Simulation summary

Within r2SCAN+rVV10, a 6-atom Mg cluster on Si(100)-(2×1), with one H on each dimer atom (remark: this method missed its lab check; reactions weren't searched for, so a lower one may exist) is found to have an energy difference E(surface bonds broken) − E(lowest intact form) of -0.85 eV. Within r2SCAN+rVV10, a 4-atom W cluster on α-cristobalite SiO2(101) with 4.9 Si-H per nm² (remark: this method missed its lab check; reactions weren't searched for, so a lower one may exist) is found to have an energy difference E(surface bonds broken) − E(lowest intact form) of -3.65 eV.